Calculated properties

Ti2FePt2CuAl2 (P-4m2, #115)
functional: DFT (r2SCAN)
(ρλ)_max (worst transport axis): 18.6 ×10⁻¹⁶ Ω m²

ScHf2Zr intermetallic (R3m, #160)
functional: DFT (r2SCAN)
Bader volume averaged over Sc sites: 14.8 Å³
Bader volume averaged over Hf sites: 28.1 Å³
Bader volume averaged over Zr sites: 20.4 Å³

Hf2ZrSn intermetallic (Cmcm, #63)
functional: DFT (r2SCAN)
imaginary part of the interband dielectric function at 3 eV: 12
imaginary part of the interband dielectric function at 5 eV: 7.8

Ba2AgAuBi2 intermetallic (P-6m2, #187)
functional: r²SCAN+rVV10
electron occupation of the 5p subshell per barium atom: 6.0
centroid of the occupied Ba 5p PDOS (EF = 0): -14.19 eV
electron occupation of the 4d subshell per silver atom: 9.9
centroid of the occupied Ag 4d PDOS (EF = 0): -5.13 eV
electron occupation of the 5d subshell per gold atom: 9.8
centroid of the occupied Au 5d PDOS (EF = 0): -4.76 eV

dysprosium iron gallium selenide Dy3FeGaSe7 (P63, #173)
functional: r²SCAN shifted to the HSE06 gap
remark: 4f levels left out
calculated offset of the absorption onset above the band gap: 0.22 eV
threshold energy for direct absorption of 10 per micrometer: 3.19 eV
direct absorption coefficient at 589 nm: 0.00 per μm
ideal solar cell efficiency for a 0.5 μm thick absorber with direct absorption only: 8.4 %

NiPd5Al6 intermetallic (Immm, #71)
functional: DFT (r2SCAN)
Ni-3d N(EF) per eV per Ni atom: 0.49
Pd-4d N(EF) per eV per Pd atom: 0.19
Al-3p N(EF) per eV per Al atom: 0.28

C10H10HgI2N4 (P-1, #2)
functional: r²SCAN+rVV10
electron occupation of the 5d subshell per mercury atom: 10
centroid of the occupied Hg 5d PDOS (E_VBM = 0): -5.74 eV
electron occupation of the 2p subshell per carbon atom: 2.7
centroid of the occupied C 2p PDOS (E_VBM = 0): -5.07 eV
electron occupation of the 2p subshell per nitrogen atom: 3.2
centroid of the occupied N 2p PDOS (E_VBM = 0): -5.09 eV

ScPtZn4 intermetallic (Pmma, #51)
functional: DFT (r2SCAN)
avg. Bader charge (Sc): 1.57 e
avg. Bader charge (Pt): -1.36 e
avg. Bader charge (Zn): -0.05 e

cesium palladium chloride Cs2PdCl6 (Fm-3m, #225)
functional: r²SCAN+rVV10
principal component of the electric field gradient at the cesium site: 0.00 ×10²¹ V/m²
principal component of the electric field gradient at the palladium site: 0.00 ×10²¹ V/m²
principal component of the electric field gradient at the chlorine site: 27.3 ×10²¹ V/m²
electric field gradient asymmetry η at the chlorine nucleus: 0.00
size of the Cl NMR quadrupolar coupling CQ: 54.0 MHz
maximum chlorine nuclear quadrupole resonance (NQR) frequency: 27.0 MHz

Y2TaNi9 intermetallic (P4/mmm, #123)
functional: DFT (r2SCAN)
avg. Bader charge (Y): 1.50 e
avg. Bader charge (Ta): 1.32 e
avg. Bader charge (Ni): -0.48 e

Zn17Ga2 (R-3m)
functional: DFT (r2SCAN)
cell volume per atom: 16 Å3/atom

Ba4Cu3Ag (Pmm2)
functional: DFT (r2SCAN)
hyperbolic window width: 0.00 eV
absorptive part ε2 of the interband dielectric function averaged from 800 to 2500 nm: 27

W2CoRh (I4/mmm)
functional: DFT (r2SCAN)
Bader volume averaged over W sites: 14.2 Å³
Bader volume averaged over Co sites: 11.5 Å³
Bader volume averaged over Rh sites: 15.6 Å³

PdGa2Al8 (C2/m)
functional: DFT (r2SCAN)
imaginary part of the interband dielectric function at 0.5 eV: 243
imaginary part of the interband dielectric function at 0.75 eV: 140
imaginary part of the interband dielectric function at 1 eV: 74
imaginary part of the interband dielectric function at 1.25 eV: 48
imaginary part of the interband dielectric function at 1.5 eV: 36
imaginary part of the interband dielectric function at 2 eV: 29

Ba2La2CoW2O12 (R-3m)
functional: r²SCAN+U
principal component of the electric field gradient at the barium site: 2.05 ×10²¹ V/m²
electric field gradient asymmetry η at the barium nucleus: 0.00
size of the Ba NMR quadrupolar coupling CQ: 11.7 MHz
maximum barium nuclear quadrupole resonance (NQR) frequency: 5.86 MHz
principal component of the electric field gradient at the lanthanum site: -10.2 ×10²¹ V/m²
electric field gradient asymmetry η at the lanthanum nucleus: 0.00

barium iron iridium oxide Ba3Fe2IrO9 (P63mc, #186)
functional: r²SCAN+U
single-crystal elastic constant C11: 223 GPa
single-crystal elastic constant C12: 86.4 GPa
single-crystal elastic constant C13: 68.9 GPa
single-crystal elastic constant C33: 242 GPa
single-crystal elastic constant C44: 47.3 GPa

SrAg2SnSeS3 (P1)
functional: r²SCAN+rVV10
me* along [101]: 0.21 m_e
me* along [011]: 0.32 m_e
me* along [110]: 0.45 m_e

magnesium manganese titanium nitride Mg2MnTiN4 (P2/m, #10)
functional: DFT (r2SCAN)
enthalpy of formation: -1.2 eV atom⁻¹

Mn3CrO8 (P63mc)
functional: r²SCAN+U shifted to the HSE06 gap
ordinary index no at 589 nm (E ⊥ c): 3.54
index of refraction along c at a wavelength of 589 nm: 3.11

Rb3Tl2PuO6 (C2/m)
functional: DFT (r2SCAN)
density of states effective mass for electrons: 6.5 m_e
conduction-band effective DOS at 300 K: 4.1e+20 per cm³
energy separation to the next conduction band of the same spin: 0.09 eV
separation between Ec↑ and Ec↓: 0.14 eV
effective mass (holes): 2.4 m_e
hole DOS effective mass: 3.8 m_e

C15H18ClNO4S (P21)
functional: r²SCAN+rVV10
avg. Bader charge (C): 0.32 e
avg. Bader charge (H): 0.09 e
avg. Bader charge (O): -1.23 e
avg. Bader charge (N): -1.23 e
avg. Bader charge (S): 0.00 e
avg. Bader charge (Cl): -0.23 e

Co2Pd (I4/mmm)
functional: DFT (r2SCAN)
principal component of the electric field gradient at the cobalt site: 1.43 ×10²¹ V/m²
electric field gradient asymmetry η at the cobalt nucleus: 0.00
size of the Co NMR quadrupolar coupling CQ: 14.6 MHz
maximum cobalt nuclear quadrupole resonance (NQR) frequency: 3.12 MHz
principal component of the electric field gradient at the palladium site: 2.96 ×10²¹ V/m²
electric field gradient asymmetry η at the palladium nucleus: 0.00

cobalt rhodium antimonide CoRhSb2 (Pmma, #51)
functional: DFT (r2SCAN)
principal component of the electric field gradient at the cobalt site: 1.21 ×10²¹ V/m²
electric field gradient asymmetry η at the cobalt nucleus: 0.95
size of the Co NMR quadrupolar coupling CQ: 12.3 MHz
maximum cobalt nuclear quadrupole resonance (NQR) frequency: 2.38 MHz
principal component of the electric field gradient at the rhodium site: -6.91 ×10²¹ V/m²
electric field gradient asymmetry η at the rhodium nucleus: 0.07

ScZr2AlC (P4/mmm)
functional: DFT (r2SCAN)
Bader volume averaged over Sc sites: 11.4 Å³
Bader volume averaged over Zr sites: 16.8 Å³
Bader volume averaged over Al sites: 30.9 Å³
Bader volume averaged over C sites: 15.6 Å³

zirconium palladium antimonide Zr3Pd3Sb4 (I-43d, #220)
functional: DFT (r2SCAN)
CBM effective mass: 0.47 m_e

Ba3SrCa2Mo2O12 (P-4m2, #115)
functional: DFT (r2SCAN)
CBM effective mass: 1.00 m_e

YAuZn3 intermetallic (Cmcm, #63)
functional: DFT (r2SCAN)
calculated band-gap energy (incl. SOC): 0.00 eV

gold gallium telluride AuGa4Te7 (Pmn21, #31)
functional: hybrid DFT (HSE06)
calculated electronic band gap: 0.0 eV

barium zinc gallium nitride Ba2ZnGaN (P21/m, #11)
functional: r²SCAN+rVV10
single-crystal elastic constant C11: 59.7 GPa
single-crystal elastic constant C12: 27.6 GPa
single-crystal elastic constant C13: 28.1 GPa
single-crystal elastic constant C22: 58.7 GPa
single-crystal elastic constant C23: 28.3 GPa
single-crystal elastic constant C33: 56.8 GPa

Sc3Zn2Al intermetallic (Cmmm, #65)
functional: DFT (r2SCAN)
single-crystal elastic constant C44: 82.6 GPa
single-crystal elastic constant C55: 84.8 GPa
single-crystal elastic constant C66: 12.8 GPa

Ca2PdBi2 intermetallic (C2/m, #12)
functional: hybrid DFT (HSE06)
calculated band-gap energy (incl. SOC): 0.00 eV

europium neptunium oxide EuNpO4 (C2/c, #15)
functional: DFT (r2SCAN)
site-projected magnetic moment of Eu: 6.05 μ_B
site-projected magnetic moment of Np: 1.66 μ_B